{"compound": "the reaction SiH3CH3* → SiH2CH3* + H* on Ni-terminated δ-Ni2Si(100) (axes b < a < c) precovered with 2.9 PF3 per nm²", "system": "1.05 nm² cell", "method": "rev-vdW-DF2", "remark": "not checked against measurements; it may split as it lands; the layer rearranges into a higher form than its reference, and a lower one may exist", "reaction energy E_rxn, non-interacting separate adsorbates [eV]": -0.45}